Calculated properties

r2SCAN+rVV10 gives wurtzite-type Al0.67Sc0.33N with yttrium substituted on 8.33% of the cation sites (film orientation (0001), -1% biaxial strain, Al28Sc16Y4N48 simulation cell, one quasi-random structure) (remark: this method missed its lab check) a high-frequency dielectric constant perpendicular to the c axis of 5.21 and an extraordinary component of the high-frequency dielectric tensor, E ∥ c of 5.37. r2SCAN on r2SCAN+rVV10 geometries predicts that S impurity replacing O at the 180° DW on (010) in the polar o-phase (Pca2_1) of Hf0.5Zr0.5O2 (X2^- mode changes sign across the DW, polar layers unshifted (locally Pbca), [001] layered cation ordering, q = 0, O_3c site at (0.25, 0.75, 0.25) in the nonpolar reference cell, 1 defect/53 Å² of DW, DW motion by O shifts across the cation plane) (remark: not checked against measurements) has a migration barrier for the domain-wall step through the defect, easier direction of 0.706 eV, an activation energy for the domain wall to step through the defect (harder direction) of 0.707 eV, an overall migration barrier of the domain wall past the defect in the easier direction of 0.835 eV, an overall energy barrier for the domain wall to pass the defect, harder direction of 0.836 eV and a pristine-wall migration barrier for the same area of wall of 0.774 eV. PBEsol ΔSCF on r2SCAN+rVV10 geometries gives an Al atom (in CH3Al; bonded to C, and to Ni and 2 Si of the surface) of reacted AlHMe2 (split into CH4Al (on Ni and Si) and CH3 (on Si)) on bare Pnma-NiSi(010) (shortest cell edge along b) (at a coverage of 0.89/nm²) (remark: not checked against measurements; the thin slab distorts; the surface is metastable, as it has a lower form; other products may be lower) a core-level Al 2p3/2 binding-energy shift (relative to Al bonded to H and 2 C in gaseous AlHMe2, after adding the adsorbate-free surface's work function) of -2.52 eV. HSE06 on r2SCAN geometries predicts that an O atom (bonded to 2 In and 1 Zn; 3.00 Å from the defect) at an O vacancy holding two H (charge +2; as one H on metal and a hydroxyl; the missing O was bonded to 1 In, 1 Ga and 2 Zn; nearest metals Ga at 1.9 Å, Zn at 2.1 Å, Zn at 2.5 Å, In at 2.6 Å and Ga at 3.5 Å) in melt-quenched amorphous InGaZnO4 (quench rate 3 K/ps) (remark: such values missed their lab check; a learned potential made the glass; includes a lasting rearrangement of the glass) has a ¹⁷O quadrupole coupling constant (C_Q) of 5.90 MHz. LDA gives perovskite SrTiO3 with 1 Sr vacancy and 1 O vacancy in 4 formula units (lowest arrangement found, stress-free, space group Cm, pseudocubic axes a ≤ b ≤ c) (remark: not checked against measurements; functionals disagree on whether it's polar; omits the quantum motion that keeps real SrTiO3 non-polar; includes local shifts around the defects) a site-averaged Ti polar displacement δa of 0.055 angstrom, a b component of the average Ti polar displacement of 0.130 angstrom and a site-averaged Ti polar displacement δc of 0.000 angstrom. ωB97M-V//PBE0-D3(BJ) gives the gas-phase reaction ZnF2 + H2O → ZnF(OH) + HF (remark: not checked against measurements) a reaction enthalpy ΔHr at T = 298 K of 25.1 kJ mol⁻¹, a Gibbs free energy of reaction at 298 K and 1 bar of 22 kJ mol⁻¹, a Gibbs free energy of reaction at 500 K and 1 bar of 20 kJ mol⁻¹ and a Gibbs free energy of reaction at 700 K and 1 bar of 18 kJ mol⁻¹. r2SCAN+rVV10 predicts that Ag on Mo's site in 2H-MoS2 (P63/mmc) has a Q_Bader(Ag), q = +1 of 0.47 e, a Q_Bader(Ag), q = 0 of 0.48 e, a Q_Bader(Ag), q = -1 of 0.47 e and a Q_Bader(Ag), q = -2 of 0.41 e. DD-PBE0 on HSE06 geometries gives interstitial N next to interstitial O in 4H-SiC (P63mc) (4H polytype, charge 0, spin 1/2, about Cs symmetry, nucleus: Si with 4 C at 1.84 to 1.89 Å, 2.67 Å from the atom with the most spin, mean of 2 alike) (remark: this charge is never the stable one; the isotropic part lacks core polarization) a ²⁹Si Fermi contact term of -87.5 MHz and an axial spin-dipolar term b of the ²⁹Si A-tensor (A∥ = a_iso + 2b) of -15.5 MHz. transition-state theory on HSE06-D3(BJ)//r2SCAN+rVV10 gives the reaction C4H10O3P* + H* → BuPO3H2 at a full inhibitor layer of butylphosphonic acid (bound by BuPO3H2 + OH* → PC4H10O3* + H2O; 3.3 per nm²) on amorphous HfO2 film surface with an areal OH density of 6.7/nm² (in-plane cell area 1.19 nm²) (remark: r2SCAN+rVV10 missed its lab check on layers' densities and losses; an unconfirmed saddle; one patch of a glass that a learned potential made; other bonds change too; with estimated vibrations) an Arrhenius Ea of the forward reaction at 250 °C of 0.77 eV and a base-10 logarithm of the forward rate constant in s⁻¹ at 250 °C of 6.4. r2SCAN-D4//ωB97X-D3(BJ) predicts that dissociative electron ionisation of an isolated HSO2 molecule giving neutral SO2, H⁺ and 2 outgoing electrons (remark: not checked against measurements) has a thermochemical threshold Eth(0 K) of 14.62 eV. r²SCAN gives Co substituting for Si (Co(Si)) in RhSi (Pnma, No. 62) a relaxation volume in a 192-site supercell of 0.7 Å³, a minimum interatomic distance between the defect atom and Rh of 2.48 angstrom, an off-center displacement of the Co defect atom of 0.10 angstrom, a Bader charge of the Co defect atom of 0.37 e and a local magnetic moment of the Co defect atom, positive when parallel to the cell's total moment of 2.17 μ_B. HSE06 on r2SCAN+rVV10 geometries gives wurtzite-type Al0.75Sc0.25N with boron substituted on 8.33% of the cation sites (unstressed, disorder represented by a single Al32Sc12B4N48 quasirandom cell) (remark: this method missed its lab check) a computed energy band gap (counting any defect levels) of 3.4 eV.